First-principles data

Formula; Space group; Case; Functional; Remark; Result
θ-Al2O3; -; vacancy on the aluminum sublattice, charge -1, spin 1, on the Al site with 4 O at a mean 1.77 Å, about C2h symmetry, nucleus: Al with 4 O at 1.75 to 1.80 Å, 3.12 Å from the atom with the most spin, mean of 4 alike; PBEsol on HSE06 geometries; the isotropic part lacks core polarization; "isotropic component of the aluminum-27 hyperfine interaction -0.66 MHz; axial part b of the aluminum-27 hyperfine interaction (A∥ = A_iso + 2b) 0.25 MHz"
Ba2BiSb2; Immm; r2SCAN structure, axes a < b < c; LAK + Boltzmann transport with a constant mean free path; "not checked against measurements; without dispersion, so weakly bound layers or chains may lie too far apart"; "orbital magnetoresistance with the field perpendicular to the current (three-axis average, field × mean free path = 100 T nm) 2.3 %; orbital magnetoresistance with the field perpendicular to the current (three-axis average, field × mean free path = 1000 T nm) 50 %; three-axis-averaged longitudinal orbital magnetoresistance at Bλ = 100 T·nm 1.3 %; three-axis-averaged longitudinal orbital magnetoresistance at Bλ = 1000 T·nm 28 %"
wurtzite Al0.67Sc0.33N with Be on 6.25% of the cation sites and compensating vacancies on 2.08% of the N sites; -; stress-free, one quasi-random Al29Sc16Be3N47 cell; r2SCAN+rVV10; -; "cell volume normalized per cation site 22.82 Å^3; c/a 1.531; ⟨u⟩ 0.3968"
wurtzite AlN with Lu on 33.3% of the cation sites; -; (0001) film at -2% biaxial strain, one quasi-random Al32Lu16N48 cell; r2SCAN+rVV10; this method missed its lab check; electromechanical coupling coefficient k_t² 8.7 %